r²SCAN gives fluorine replacing oxygen in alpha-quartz SiO2 (net charge -1 e) a Bader charge of O (mean over 3 atoms 3.1 Å from the defect's centre) of -1.61 e, a Bader charge of Si (one atom 3.1 Å from the defect's centre) of 3.23 e, a Bader charge of Si (one atom 3.2 Å from the defect's centre) of 3.23 e, a Bader charge of O (one atom 3.2 Å from the defect's centre) of -1.62 e, a Bader charge of O (one atom 3.3 Å from the defect's centre) of -1.62 e and a Bader charge of O (one atom 3.5 Å from the defect's centre) of -1.61 e.

r2SCAN on r2SCAN+rVV10 geometries predicts that a surface O atom (bonded to 2 Hf, and to Hf of the adsorbate; 0.7 Å below the adsorbate-free surface's top heavy atom) beside the adsorbed product of the step O-H* + O-HfBr3* → (O)2HfBr2* + HBr (earlier: HfBr4 binds at O-H and loses Br as HBr) on surface-hydroxylated m-HfO2(-111) (2.3 OH_t and 2.3 OH_br per nm²) (θ = 0.76 nm⁻²) (remark: the product may have lower forms) has a Bader charge of O (ground state) of -1.29 e and a Bader charge of O (with the core hole, counting its charge) of -0.78 e.